Relaxed structures from a DFT study of these cases:
- a regular As-As bond with added N near the interface of Al2O3 on As-terminated In0.5Ga0.5As(001)
- a regular As-As bond near the interface of Al2O3 on As-terminated In0.5Ga0.5As(001)

They can include metastable forms and reference structures, such as a clean host or a free molecule. Learned potentials proposed many of the starting structures, and made any amorphous part.

A periodic cell (Al58As56Ga24H4In24NO81, charge +1), relaxed in r2SCAN:
248
Lattice="11.849 0 0 0 11.7451 0 -0.5169 -0.4714 31.2563" pbc="T T T"
As 0.921 0.706 0.22
As 4.131 4.688 0.208
As 7.958 2.066 0.265
As 8.11 7.715 0.259
As 10.623 4.776 0.398
H 5.24 5.702 0.441
As 0.642 6.448 0.514
As 3.456 9.311 0.625
As 9.591 9.671 0.657
In 11.784 2.708 1.574
In 5.776 8.686 1.559
Ga 2.63 11.419 1.603
In 5.706 2.892 1.691
Ga 8.511 11.712 1.762
Ga 2.605 5.667 1.912
Ga 8.987 5.888 1.854
In 11.671 8.557 1.899
As 4.086 1.251 3.012
As 10.072 1.337 3.128
As 7.37 4.367 3.118
As 4.168 7.148 3.188
As 7.238 10.123 3.222
As 1.402 4.061 3.305
As 1.378 10.082 3.306
As 10.115 7.224 3.519
Ga 8.668 2.776 4.583
In 5.629 11.609 4.644
Ga 2.83 2.661 4.677
In 5.694 5.663 4.691
Ga 2.785 8.586 4.678
In 11.566 11.553 4.676
In 11.697 5.58 4.782
Ga 8.629 8.682 4.771
As 1.405 1.225 6.131
As 7.302 1.298 6.084
As 4.157 4.137 6.163
As 10.005 4.161 6.172
As 1.436 7.121 6.168
As 7.278 7.146 6.173
As 4.097 10.098 6.152
As 10.014 10.109 6.206
In 5.745 2.703 7.648
In 11.652 2.693 7.598
Ga 2.78 5.631 7.588
Ga 8.653 5.662 7.625
In 5.7 8.636 7.618
In 11.631 8.573 7.609
Ga 2.725 11.52 7.641
Ga 8.64 11.582 7.596
As 1.393 4.193 9.05
As 4.136 7.1 9.044
As 4.123 1.241 9.11
As 10.033 1.242 9.068
As 7.32 4.181 9.132
As 10.021 7.12 9.106
As 1.352 10.047 9.104
As 7.304 10.101 9.08
Ga 2.754 2.75 10.521
In 11.607 5.593 10.538
Ga 2.75 8.533 10.479
Ga 8.646 8.621 10.548
Ga 8.706 2.685 10.558
In 5.699 5.666 10.565
In 5.732 11.535 10.593
In 11.576 11.505 10.57
As 1.338 1.305 11.945
As 1.402 7.05 11.948
As 4.114 9.984 11.94
As 7.306 7.131 12.035
As 7.371 1.232 12.084
As 10.063 4.096 12.06
As 4.114 4.192 12.051
As 9.976 10.061 12.088
Ga 2.736 11.534 13.252
Ga 8.663 5.6 13.421
In -0.178 8.536 13.359
In 5.809 2.781 13.487
Ga 2.683 5.61 13.512
In 5.636 8.525 13.499
In -0.21 2.634 13.602
Ga 8.665 11.523 13.664
As 4.125 1.208 14.686
As 1.314 10.178 14.691
As 10.199 6.928 14.797
As 7.338 4.291 15.026
As 3.976 7.117 14.984
As 1.401 4.078 15.104
As 7.021 10.161 15.052
As 10.099 1.207 15.229
Ga 2.753 8.92 16.177
Ga 2.902 2.499 16.306
In 5.428 -0.114 16.488
Ga 8.691 2.854 16.527
In -0.203 5.594 16.505
In 5.624 5.729 16.476
N 7.791 9.282 16.487
Ga 9.411 8.309 16.585
In -0.147 11.276 16.587
As 7.111 7.746 17.444
As 0.981 7.744 17.505
As 4.58 3.573 17.709
H 8.308 0.235 17.776
As 2.037 0.537 17.768
As 7.263 1.334 17.823
As 3.657 10.385 17.956
As 11.004 9.226 18.17
As 9.981 4.496 18.254
H 1.574 7.48 18.874
Al 3.024 4.027 19.387
O 9.688 -0.222 19.698
O 1.414 4.712 19.737
O 6.851 6.01 19.738
O 0.048 1.99 19.909
Al -0.146 3.784 19.859
Al 8.615 5.806 19.922
Al 6.918 7.969 19.861
Al 1.621 1.089 20.096
O 6.919 9.748 20.089
Al 7.481 1.812 20.243
O 4.607 0.435 20.35
O 2.782 2.511 20.448
O 8.745 7.566 20.424
Al 10.44 1.093 20.476
O 9.167 2.374 20.516
O 3.83 5.241 20.506
Al 8.381 10.729 20.463
O 6.103 2.87 20.704
Al 5.717 10.948 20.748
Al 4.499 2.056 20.753
Al 5.473 5.853 20.831
O 7.228 0.233 21.031
Al 2.14 5.905 21.012
O 5.449 7.628 21.029
O 1.2 -0.061 21.307
O 2.651 7.578 21.401
O 11.174 3.907 21.585
O 8.739 5.029 21.553
O 0.396 6.451 21.581
Al 9.868 8.301 21.656
O 9.139 9.926 21.848
O -0.284 8.956 21.853
Al 9.35 3.397 21.996
Al 4.148 8.4 22.01
O 4.778 10.111 22.047
O 10.548 0.797 22.257
Al 6.17 3.426 22.449
O 6.245 5.228 22.353
Al 1.102 7.91 22.382
Al 0.681 10.459 22.382
O 4.372 2.772 22.464
O 2.007 4.849 22.493
O 7.796 2.638 22.62
Al 0.197 5.056 22.621
Al 2.743 3.344 22.907
Al 7.94 5.971 22.897
O 9.329 7.209 22.983
O 1.974 9.452 23.024
Al 9.75 10.899 23.199
Al 11.431 1.913 23.333
O 1.265 2.511 23.346
Al 4.809 11.049 23.61
O 5.903 0.833 23.708
O 10.107 3.061 23.662
O 4.132 7.778 23.708
O 11.423 10.777 23.813
O 8.5 0.089 23.996
Al 7.497 1.544 23.986
O 3.559 0.583 24.145
O 1.254 7.356 24.081
O 7.114 7.141 24.194
O 6.105 3.234 24.287
O -0.384 5.221 24.313
O 8.319 4.916 24.366
O 6.163 10.107 24.392
Al 4.668 1.998 24.465
O 9.078 9.499 24.502
Al 8.837 7.775 24.612
Al 2.608 8.622 24.564
O 3.264 3.37 24.671
Al 5.427 7.248 24.776
Al 9.968 4.353 24.899
O 3.791 10.024 24.857
O -0.031 1.434 25.009
Al 7.756 10.519 24.974
Al 6.701 4.674 25.121
Al 1.511 2.417 25.259
O 5.149 5.548 25.282
Al 0.828 6.152 25.318
Al -0.128 -0.257 25.399
Al 3.038 -0.253 25.691
O 7.906 1.715 25.791
Al 3.644 4.688 25.857
O 2.482 5.938 25.941
O 9.59 7.017 25.95
O 1.371 10.778 25.922
Al 5.356 9.905 26.008
O 2.475 1.343 26.308
O 4.97 2.012 26.274
O 0.979 3.711 26.274
O 5.36 8.145 26.312
O 2.261 8.476 26.319
O 9.868 3.502 26.442
O 10.322 0.07 26.481
Al 9.541 1.708 26.591
O 7.154 10.299 26.608
Al 6.583 2.358 26.79
O 6.835 4.122 26.761
O 0.31 6.759 26.902
O 4.438 11.157 26.893
Al 10.594 7.592 27.252
O 11.163 9.29 27.263
Al 1.156 9.59 27.337
O 3.538 3.896 27.474
Al 2.157 7.018 27.483
Al 3.52 2.075 27.563
Al 1.117 3.69 28.008
Al 5.227 7.654 28.044
Al 10.65 10.863 27.999
O 3.856 6.556 28.24
Al 9.71 3.738 28.309
Al 7.725 10.044 28.274
O 9.397 1.961 28.362
Al 6.775 4.881 28.357
O 6.611 6.617 28.413
O 8.442 8.487 28.37
O 0.496 11.17 28.36
O 6.923 2.054 28.453
O 1.877 2.167 28.644
O 11.366 4.135 28.699
O 1.697 5.338 28.708
O 1.788 8.481 28.657
O 9.079 11.142 28.742
Al 4.774 11.249 28.663
O 8.484 4.946 28.758
O 10.365 6.788 28.842
O 4.722 9.19 28.783
O 4.481 1.37 28.913
Al 3.639 4.93 29
O 6.571 11.195 29.02
Al 8.461 6.883 29.102
Al 8.023 0.829 29.225
O 5.45 4.135 29.235
O 3.001 11.068 29.205
Al 1.573 0.485 29.365
Al -0.069 5.764 29.36
Al 3.077 9.3 29.589
Al 5.689 2.39 29.728
H 9.506 9.414 30.488

A periodic cell (Al58As56Ga24H4In24NO81, charge +1), relaxed in r2SCAN:
248
Lattice="11.849 0 0 0 11.7451 0 -0.5169 -0.4714 31.2563" pbc="T T T"
As 0.934 0.714 0.224
As 7.941 2.05 0.246
As 4.129 4.699 0.208
As 8.119 7.724 0.256
As 10.629 4.802 0.406
H 5.233 5.721 0.428
As 0.65 6.467 0.494
As 3.475 9.347 0.637
As 9.598 9.684 0.645
In 5.804 8.711 1.546
In 11.796 2.727 1.568
Ga 2.644 11.455 1.624
Ga 8.514 -0.018 1.749
In 5.715 2.917 1.669
Ga 2.604 5.683 1.901
Ga 8.998 5.912 1.866
In 11.688 8.581 1.879
As 4.107 1.282 3.022
As 10.075 1.363 3.118
As 7.376 4.39 3.112
As 4.167 7.177 3.169
As 7.25 10.148 3.227
As 1.407 4.085 3.308
As 1.385 10.105 3.308
As 10.132 7.261 3.519
Ga 8.681 2.806 4.584
Ga 2.844 2.694 4.681
In 5.709 5.699 4.685
Ga 2.794 8.61 4.683
In 5.645 11.633 4.654
In 11.577 11.591 4.672
In 11.708 5.614 4.784
Ga 8.648 8.719 4.777
As 1.421 1.255 6.134
As 7.319 1.332 6.089
As 4.169 4.178 6.162
As 10.016 4.195 6.174
As 1.448 7.149 6.18
As 7.287 7.183 6.171
As 4.114 10.116 6.158
As 10.037 10.147 6.212
In 11.673 2.733 7.603
Ga 2.794 5.663 7.607
Ga 8.667 5.705 7.628
In 11.659 8.621 7.626
In 5.706 8.651 7.645
Ga 2.75 11.55 7.646
Ga 8.664 11.622 7.607
In 5.762 2.745 7.653
As 4.14 1.279 9.11
As 10.068 1.279 9.079
As 1.413 4.223 9.07
As 7.325 4.239 9.131
As 4.145 7.112 9.084
As 10.037 7.168 9.105
As 1.402 10.078 9.124
As 7.313 10.144 9.073
Ga 8.719 2.743 10.536
Ga 2.78 2.777 10.549
In 11.632 5.652 10.544
Ga 2.784 8.564 10.54
Ga 8.657 8.673 10.547
In 5.691 5.668 10.626
In 5.742 11.568 10.604
In 11.647 11.561 10.585
As 1.412 1.334 12.001
As 7.365 1.317 12.046
As 10.078 4.149 12.032
As 1.406 7.098 12.002
As 7.279 7.208 12.023
As 4.175 10.004 11.998
As 10.01 10.127 12.047
As 4.127 4.168 12.136
Ga 2.801 11.534 13.333
Ga 8.635 5.654 13.358
In -0.216 8.578 13.401
Ga 8.711 -0.103 13.568
In -0.162 2.73 13.581
In 5.772 2.689 13.614
Ga 2.7 5.644 13.556
In 5.74 8.632 13.634
As 1.277 10.244 14.712
As 10.054 7.009 14.776
As 4.246 0.989 14.92
As 7.308 4.36 14.984
As 3.975 7.201 15.032
As 10.102 1.338 15.147
As 1.42 4.141 15.14
As 7.401 10.144 15.061
Ga 2.622 8.916 16.238
Ga 8.923 8.554 16.302
Ga 2.902 2.445 16.351
Ga 8.729 2.994 16.462
In 5.548 5.679 16.536
In 11.536 5.662 16.467
In -0.221 11.405 16.565
In 5.794 11.435 16.73
As 6.986 7.651 17.473
As 0.667 7.877 17.451
As 4.553 3.527 17.746
As 1.953 0.598 17.806
As 7.389 1.505 17.803
H 8.541 0.516 17.864
As 10.624 9.375 17.943
As 9.991 4.499 18.254
As 3.232 10.169 18.339
N 5.008 10.474 18.471
H 1.101 7.636 18.881
Al 3.012 4.003 19.438
O 1.405 4.713 19.732
O 9.639 -0.244 19.759
O 6.887 5.896 19.82
Al -0.146 3.766 19.876
Al 6.95 7.875 19.909
O 0.036 1.981 19.954
Al 8.643 5.734 19.974
O 6.987 9.608 20.149
Al 1.634 1.096 20.168
Al 7.456 1.827 20.23
Al 5.523 10.846 20.319
O 8.792 7.491 20.417
O 4.357 0.415 20.539
Al 10.426 1.068 20.497
O 9.157 2.361 20.52
O 3.824 5.202 20.543
Al 8.304 10.708 20.503
O 2.745 2.564 20.593
O 6.061 2.859 20.728
O 7.056 0.205 20.786
Al 4.469 2.031 20.863
Al 5.481 5.772 20.869
Al 2.127 5.887 21.029
O 5.449 7.536 21.021
O 1.136 -0.061 21.337
O 2.632 7.557 21.385
O 11.165 3.893 21.595
O 8.755 4.984 21.604
O 0.377 6.431 21.58
Al 9.841 8.291 21.667
O -0.308 8.935 21.836
O 9.117 9.916 21.878
O 4.748 10.041 21.911
Al 9.352 3.35 22.018
Al 4.158 8.355 21.967
O 10.508 0.787 22.282
O 6.25 5.185 22.41
Al 1.082 7.892 22.372
Al 0.65 10.431 22.386
O 4.388 2.775 22.539
Al 6.182 3.39 22.48
O 1.987 4.838 22.509
O 7.793 2.58 22.611
Al 0.18 5.046 22.63
Al 2.716 3.313 22.866
Al 7.943 5.938 22.922
O 9.306 7.196 22.996
O 1.93 9.425 23.025
Al 9.739 10.894 23.206
Al 11.421 1.887 23.343
O 1.244 2.491 23.337
Al 4.807 11.017 23.456
O 5.895 0.806 23.688
O 10.1 3.034 23.681
O 4.116 7.738 23.68
O 11.405 10.755 23.82
O 8.472 0.064 23.991
Al 7.477 1.522 24.002
O 3.546 0.553 24.087
O 1.24 7.323 24.073
O 7.105 7.097 24.224
O 6.139 3.187 24.319
O -0.399 5.202 24.322
O 6.135 10.064 24.315
Al 4.65 1.963 24.434
O 8.321 4.887 24.386
Al 2.599 8.594 24.536
O 9.065 9.475 24.524
Al 8.822 7.754 24.627
O 3.227 3.343 24.664
Al 5.402 7.215 24.757
O 3.775 9.999 24.797
Al 9.963 4.329 24.91
Al 7.713 10.48 24.926
O -0.034 1.419 25.016
Al 6.695 4.664 25.12
Al 1.511 2.408 25.242
O 5.129 5.514 25.271
Al 0.822 6.124 25.317
Al -0.131 -0.272 25.398
Al 3.032 -0.278 25.631
O 7.907 1.688 25.801
Al 3.626 4.655 25.837
O 2.476 5.917 25.94
Al 5.314 9.884 25.928
O 1.365 10.761 25.919
O 9.586 6.987 25.956
O 2.47 1.314 26.277
O 4.956 1.98 26.254
O 0.966 3.693 26.27
O 5.328 8.126 26.287
O 2.254 8.456 26.301
O 10.323 0.054 26.482
O 9.862 3.479 26.453
Al 9.537 1.684 26.595
O 7.108 10.274 26.56
Al 6.568 2.346 26.764
O 6.821 4.111 26.762
O 0.31 6.728 26.914
O 4.408 11.116 26.857
Al 10.597 7.571 27.243
O 11.162 9.267 27.255
Al 1.157 9.574 27.324
Al 3.512 2.045 27.529
O 3.534 3.868 27.461
Al 2.162 7.005 27.462
Al 1.102 3.661 28.001
Al 5.218 7.64 28.019
Al 10.638 10.836 27.986
O 3.849 6.538 28.233
Al 7.699 10.031 28.221
Al 9.696 3.72 28.305
O 9.386 1.941 28.369
O 6.909 2.041 28.432
Al 6.761 4.861 28.357
O 6.598 6.599 28.408
O 8.417 8.477 28.352
O 0.481 11.143 28.368
O 1.864 2.137 28.625
O 1.789 8.459 28.648
Al 4.76 11.218 28.621
O 11.354 4.118 28.701
O 1.696 5.299 28.711
O 9.058 11.118 28.713
O 8.471 4.93 28.764
O 10.352 6.777 28.836
O 4.715 9.167 28.78
O 4.464 1.342 28.888
Al 3.625 4.907 28.978
O 6.557 11.183 28.983
Al 8.447 6.872 29.077
Al 8.005 0.808 29.194
O 5.433 4.113 29.235
O 2.992 11.043 29.193
Al 1.569 0.462 29.346
Al -0.069 5.755 29.33
Al 3.075 9.279 29.578
Al 5.671 2.361 29.695
H 9.492 9.431 30.471

A periodic cell (Al58As56Ga24H4In24NO81, charge +1), relaxed in r2SCAN:
248
Lattice="11.849 0 0 0 11.7451 0 -0.5169 -0.4714 31.2563" pbc="T T T"
As 0.928 0.73 0.223
As 7.943 2.06 0.248
As 4.134 4.705 0.214
As 8.111 7.738 0.255
As 10.636 4.821 0.407
H 5.241 5.727 0.422
As 0.658 6.487 0.499
As 3.463 9.344 0.637
As 9.593 9.696 0.645
In 11.796 2.744 1.563
In 5.788 8.715 1.554
Ga 2.644 11.459 1.604
In 5.715 2.929 1.683
Ga 8.513 -0.005 1.752
Ga 2.612 5.703 1.907
Ga 8.996 5.932 1.86
In 11.686 8.6 1.88
As 4.098 1.294 3.018
As 10.076 1.378 3.115
As 7.378 4.407 3.115
As 4.174 7.184 3.185
As 7.243 10.161 3.22
As 1.405 4.103 3.305
As 1.386 10.122 3.305
As 10.128 7.278 3.516
Ga 8.68 2.823 4.574
In 5.643 11.652 4.645
Ga 2.838 2.71 4.674
In 5.702 5.705 4.687
Ga 2.796 8.629 4.673
In 11.576 11.607 4.664
In 11.705 5.633 4.776
Ga 8.644 8.739 4.768
As 1.411 1.278 6.131
As 7.314 1.353 6.083
As 4.158 4.19 6.167
As 10.011 4.217 6.168
As 1.442 7.172 6.17
As 7.279 7.209 6.165
As 4.109 10.14 6.153
As 10.029 10.171 6.208
Ga 8.659 -0.095 7.595
In 5.754 2.758 7.642
In 11.664 2.759 7.593
Ga 2.781 5.684 7.592
Ga 8.656 5.734 7.604
In 11.657 8.647 7.61
In 5.709 8.685 7.633
Ga 2.741 11.573 7.629
As 4.129 1.293 9.103
As 10.052 1.313 9.077
As 1.399 4.249 9.067
As 7.316 4.266 9.113
As 4.128 7.151 9.061
As 10.022 7.201 9.083
As 1.387 10.113 9.117
As 7.309 10.184 9.078
Ga 2.764 2.787 10.524
Ga 8.708 2.786 10.522
In 11.6 5.683 10.515
Ga 2.775 8.602 10.512
Ga 8.665 8.713 10.528
In 5.733 -0.141 10.602
In 11.629 -0.149 10.572
In 5.676 5.702 10.578
As 1.391 1.363 12
As 7.349 1.375 12.048
As 10.055 4.191 12.034
As 1.379 7.131 11.956
As 7.268 7.238 11.982
As 4.168 10.031 11.992
As 4.115 4.198 12.084
As 10.011 10.159 12.061
Ga 2.796 -0.181 13.309
Ga 8.613 5.712 13.326
In -0.17 8.64 13.394
Ga 2.661 5.65 13.465
Ga 8.693 -0.053 13.551
In -0.18 2.775 13.574
In 5.779 2.79 13.592
In 5.749 8.647 13.592
As 10.044 7.057 14.762
As 1.322 10.286 14.762
As 4.168 1.146 14.862
As 3.918 7.209 14.91
As 7.311 4.466 15.041
As 7.325 10.229 15.049
As 10.086 1.378 15.14
As 1.386 4.212 15.128
Ga 9.146 8.909 16.013
Ga 2.625 8.884 16.255
Ga 2.754 2.473 16.39
In 5.251 5.537 16.359
Ga 8.721 3.01 16.475
In 11.505 5.709 16.478
In -0.126 -0.168 16.598
In 5.644 -0.115 16.668
As 0.612 7.936 17.464
As 4.542 3.465 17.741
As 2.097 0.538 17.784
H 8.485 0.457 17.816
As 7.384 1.502 17.811
As 5.98 8.445 17.827
As 10.588 9.483 17.875
As 9.984 4.505 18.259
As 3.751 9.213 18.443
N 5.358 10.267 18.376
H 0.985 7.712 18.915
Al 3.009 3.96 19.444
O 1.411 4.687 19.735
O 9.656 -0.252 19.777
O 6.869 5.959 19.759
Al -0.151 3.758 19.877
O 0.025 1.978 19.959
Al 8.627 5.739 19.965
Al 6.902 7.879 20.021
Al 1.604 1.068 20.089
Al 7.472 1.82 20.242
O 4.464 0.376 20.32
O 8.798 7.495 20.394
O 7.032 9.587 20.388
Al 5.616 10.81 20.378
Al 10.436 1.061 20.52
O 9.169 2.357 20.523
O 3.831 5.177 20.527
O 2.764 2.506 20.575
Al 8.355 10.711 20.582
O 6.056 2.832 20.714
O 7.105 0.206 20.829
Al 4.48 1.957 20.831
Al 5.483 5.754 20.864
Al 2.141 5.859 21.035
O 5.483 7.493 21.184
O 1.146 -0.103 21.278
O 2.645 7.523 21.411
O 11.157 3.892 21.595
O 8.732 4.977 21.585
O 0.393 6.406 21.588
Al 9.864 8.263 21.669
O -0.28 8.905 21.827
O 9.192 9.9 21.913
O 4.733 10.058 21.932
Al 9.351 3.35 22.019
Al 4.148 8.353 22.01
O 10.525 0.774 22.301
O 6.254 5.139 22.386
Al 1.099 7.867 22.385
Al 0.671 10.415 22.369
O 4.389 2.693 22.522
Al 6.173 3.351 22.47
O 2 4.794 22.501
O 7.792 2.554 22.603
Al 0.194 5.021 22.636
Al 2.725 3.264 22.859
Al 7.927 5.919 22.923
O 9.299 7.175 22.988
O 1.952 9.408 23.025
O 1.246 2.461 23.344
Al 9.77 10.863 23.256
Al 11.417 1.879 23.363
Al 4.814 10.988 23.5
O 5.906 0.773 23.708
O 10.097 3.031 23.683
O 4.104 7.733 23.718
O 11.445 10.742 23.829
O 8.483 0.038 24.001
Al 7.488 1.498 24.004
O 3.552 0.532 24.099
O 1.238 7.312 24.087
O 7.104 7.078 24.223
O 6.133 3.166 24.309
O -0.39 5.184 24.324
O 6.145 10.027 24.334
Al 4.657 1.94 24.445
O 8.316 4.867 24.379
O 9.078 9.453 24.546
Al 8.825 7.729 24.627
Al 2.599 8.581 24.558
O 3.24 3.324 24.655
Al 5.404 7.201 24.772
O 3.783 9.985 24.821
Al 9.963 4.328 24.917
Al 7.721 10.458 24.942
O -0.039 1.416 25.038
Al 6.691 4.637 25.119
Al 1.518 2.397 25.249
O 5.132 5.495 25.268
Al 0.827 6.105 25.328
Al -0.112 -0.28 25.413
Al 3.042 -0.29 25.652
O 7.915 1.678 25.799
Al 3.627 4.639 25.837
O 2.484 5.907 25.944
O 9.598 6.954 25.947
O 1.379 10.749 25.935
Al 5.325 9.864 25.956
O 2.477 1.306 26.282
O 4.963 1.966 26.261
O 0.98 3.692 26.268
O 5.34 8.108 26.304
O 2.254 8.443 26.318
O 10.325 0.034 26.482
O 9.867 3.47 26.455
Al 9.547 1.672 26.597
O 7.114 10.266 26.575
Al 6.576 2.327 26.771
O 6.826 4.093 26.762
O 0.312 6.712 26.919
O 4.423 11.11 26.869
Al 10.596 7.552 27.244
O 11.164 9.249 27.258
Al 1.158 9.559 27.34
Al 3.516 2.036 27.54
O 3.538 3.857 27.463
Al 2.163 6.989 27.478
Al 1.109 3.656 28.003
Al 5.221 7.626 28.037
Al 10.637 10.818 27.99
O 3.852 6.526 28.244
Al 7.703 10.017 28.236
Al 9.702 3.708 28.311
O 8.423 8.461 28.343
O 9.395 1.929 28.37
O 6.917 2.023 28.437
Al 6.766 4.848 28.358
O 6.602 6.585 28.418
O 0.479 11.13 28.371
O 1.867 2.129 28.624
Al 4.764 11.21 28.635
O 11.36 4.108 28.702
O 1.7 5.292 28.713
O 1.788 8.445 28.661
O 9.061 11.106 28.719
O 8.474 4.915 28.765
O 10.351 6.762 28.837
O 4.715 9.159 28.785
O 4.47 1.333 28.898
Al 3.632 4.894 28.986
O 6.561 11.168 28.999
Al 8.449 6.861 29.087
Al 8.012 0.796 29.207
O 5.439 4.098 29.234
O 2.988 11.037 29.186
Al 1.565 0.455 29.35
Al -0.071 5.743 29.343
Al 3.072 9.275 29.587
Al 5.681 2.35 29.705
H 9.495 9.439 30.472

A periodic cell (Al58As56Ga24H4In24NO81, charge +1), relaxed in r2SCAN:
248
Lattice="11.849 0 0 0 11.7451 0 -0.5169 -0.4714 31.2563" pbc="T T T"
As 0.927 0.716 0.232
As 7.951 2.067 0.249
As 4.135 4.711 0.213
As 8.123 7.73 0.263
As 10.639 4.818 0.407
H 5.238 5.738 0.422
As 0.658 6.484 0.491
As 3.48 9.36 0.646
As 9.602 9.693 0.643
In 5.815 8.726 1.541
In 11.803 2.74 1.564
Ga 2.647 11.468 1.628
Ga 8.521 -0.002 1.739
In 5.722 2.935 1.665
Ga 2.609 5.703 1.9
Ga 9.007 5.925 1.868
In 11.697 8.597 1.873
As 4.112 1.304 3.011
As 10.079 1.378 3.111
As 7.382 4.407 3.108
As 4.171 7.201 3.164
As 7.257 10.167 3.219
As 1.412 4.102 3.302
As 1.387 10.122 3.307
As 10.14 7.28 3.514
Ga 8.685 2.825 4.572
In 5.653 11.659 4.635
Ga 2.851 2.711 4.67
In 5.716 5.72 4.672
Ga 2.802 8.633 4.675
In 11.58 11.612 4.664
In 11.717 5.635 4.773
Ga 8.657 8.741 4.766
As 1.425 1.277 6.121
As 7.322 1.353 6.073
As 4.176 4.2 6.146
As 4.118 10.151 6.138
As 10.02 4.219 6.156
As 1.454 7.175 6.166
As 7.292 7.209 6.156
As 10.041 10.17 6.203
Ga 8.667 -0.098 7.588
In 5.77 2.767 7.635
In 11.68 2.762 7.579
Ga 2.803 5.687 7.583
Ga 8.676 5.729 7.606
In 11.664 8.643 7.611
In 5.718 8.694 7.613
Ga 2.756 11.577 7.629
As 10.063 1.315 9.049
As 1.414 4.254 9.042
As 4.149 7.163 9.038
As 4.147 1.302 9.092
As 7.332 4.264 9.107
As 10.041 7.191 9.085
As 1.404 10.107 9.106
As 7.324 10.17 9.061
In 11.634 -0.152 10.544
Ga 2.781 2.808 10.512
Ga 8.736 2.779 10.518
In 11.638 5.681 10.522
Ga 2.789 8.592 10.511
Ga 8.664 8.693 10.529
In 5.758 -0.146 10.584
In 5.713 5.736 10.561
As 1.382 1.377 11.952
As 7.381 1.35 12.029
As 10.086 4.184 12.022
As 4.123 4.257 12.037
As 1.41 7.13 11.968
As 7.303 7.221 12.01
As 4.187 10.033 11.968
As 10.016 10.153 12.026
Ga 2.788 -0.167 13.245
Ga 8.67 5.688 13.376
In -0.2 8.616 13.371
In 5.815 2.853 13.483
Ga 2.705 5.675 13.51
Ga 8.746 -0.064 13.554
In -0.161 2.77 13.574
In 5.749 8.641 13.595
As 4.171 1.238 14.693
As 1.341 10.248 14.68
As 10.097 7.06 14.784
As 7.347 4.379 15
As 4.026 7.156 14.979
As 7.418 10.143 15.02
As 1.412 4.197 15.124
As 10.137 1.343 15.153
Ga 2.626 8.82 16.156
In 5.742 -0.057 16.333
Ga 2.893 2.522 16.331
Ga 8.972 8.591 16.325
Ga 8.729 2.957 16.487
In 5.585 5.7 16.549
In 11.548 5.697 16.491
In -0.12 11.426 16.544
As 7.038 7.672 17.471
As 0.731 7.911 17.492
As 4.57 3.548 17.733
As 3.876 10.341 17.694
H 8.45 0.388 17.788
As 2.073 0.595 17.775
As 7.351 1.434 17.804
As 10.692 9.436 17.957
As 9.992 4.492 18.252
H 1.219 7.716 18.909
N 4.446 9.667 19.173
Al 3.023 3.982 19.442
O 1.407 4.68 19.735
O 9.59 -0.261 19.759
O 6.854 5.894 19.815
O 0.04 1.931 19.922
Al -0.139 3.724 19.868
Al 6.899 7.877 19.91
Al 8.613 5.734 19.969
Al 1.654 1.05 20.139
O 6.953 9.612 20.153
Al 7.439 1.767 20.268
O 4.389 0.396 20.414
O 8.769 7.484 20.421
Al 5.391 10.695 20.441
Al 10.414 1.038 20.485
O 9.144 2.335 20.51
Al 8.26 10.704 20.539
O 2.755 2.526 20.575
O 3.82 5.18 20.559
O 6.057 2.835 20.728
O 7.038 0.185 20.894
Al 4.476 1.988 20.852
Al 5.472 5.762 20.896
Al 2.118 5.858 21.039
O 5.47 7.516 21.103
O 1.155 -0.116 21.302
O 2.611 7.527 21.404
O 11.165 3.848 21.587
O 8.747 4.965 21.593
O 0.365 6.398 21.589
Al 9.823 8.271 21.67
O -0.321 8.909 21.845
O 9.102 9.894 21.889
Al 9.342 3.327 22.006
Al 4.128 8.346 21.966
O 4.714 10.038 22.036
O 10.518 0.759 22.27
O 6.248 5.151 22.419
Al 1.065 7.861 22.39
Al 0.646 10.408 22.382
O 4.382 2.717 22.539
Al 6.173 3.359 22.484
O 1.976 4.796 22.51
O 7.785 2.553 22.615
Al 0.17 5.008 22.63
Al 2.715 3.276 22.873
Al 7.935 5.915 22.92
O 9.29 7.176 23.001
O 1.916 9.401 23.042
Al 9.732 10.861 23.217
Al 11.415 1.861 23.342
O 1.246 2.445 23.343
Al 4.807 10.994 23.55
O 5.895 0.779 23.745
O 10.093 3.01 23.672
O 4.094 7.725 23.696
O 11.404 10.742 23.823
O 8.481 0.042 24.015
Al 7.48 1.497 24.011
O 3.542 0.535 24.127
O 1.224 7.297 24.089
O 7.092 7.062 24.241
O 6.127 3.174 24.325
O 11.443 5.171 24.323
O 8.318 4.862 24.38
O 6.141 10.036 24.372
Al 4.647 1.947 24.459
O 9.059 9.45 24.541
Al 8.807 7.729 24.635
Al 2.591 8.573 24.55
O 3.224 3.322 24.669
Al 5.387 7.205 24.766
O 3.769 9.978 24.848
Al 9.954 4.301 24.904
O -0.052 1.405 25.026
Al 7.721 10.465 24.966
Al 6.685 4.661 25.113
Al 1.503 2.384 25.252
O 5.114 5.5 25.276
Al 0.811 6.093 25.328
Al -0.14 -0.289 25.404
Al 3.024 -0.295 25.668
O 7.907 1.678 25.808
Al 3.617 4.638 25.844
O 1.354 10.748 25.939
O 2.468 5.899 25.952
O 9.572 6.969 25.967
Al 5.318 9.863 25.98
O 2.459 1.301 26.301
O 4.95 1.978 26.277
O 0.964 3.679 26.272
O 5.328 8.103 26.308
O 2.235 8.437 26.314
O 10.315 0.031 26.493
O 9.862 3.462 26.453
Al 9.539 1.668 26.598
O 7.113 10.267 26.602
Al 6.569 2.343 26.764
O 6.822 4.108 26.758
O 0.298 6.703 26.925
O 4.413 11.114 26.887
Al 10.588 7.553 27.248
O 11.153 9.248 27.269
Al 1.145 9.554 27.337
Al 3.508 2.035 27.547
O 3.52 3.856 27.472
Al 2.155 6.987 27.473
Al 1.103 3.651 28.005
Al 5.217 7.622 28.038
Al 10.631 10.819 28
O 3.845 6.527 28.246
Al 9.696 3.709 28.302
Al 7.695 10.022 28.262
O 9.387 1.931 28.373
O 6.909 2.031 28.433
Al 6.762 4.85 28.356
O 6.598 6.586 28.426
O 8.411 8.468 28.38
O 0.473 11.124 28.385
O 1.858 2.127 28.64
Al 4.759 11.218 28.649
O 11.352 4.108 28.702
O 1.693 5.29 28.717
O 1.783 8.444 28.662
O 9.057 11.112 28.736
O 8.47 4.913 28.769
O 10.343 6.764 28.843
O 4.714 9.154 28.791
O 4.46 1.338 28.911
Al 3.623 4.897 28.986
O 6.553 11.178 29.02
Al 8.444 6.859 29.089
Al 8.009 0.808 29.203
O 5.432 4.103 29.234
O 2.987 11.034 29.206
Al -0.074 5.746 29.329
Al 1.561 0.451 29.355
Al 3.071 9.268 29.582
Al 5.677 2.357 29.699
H 9.497 9.428 30.468
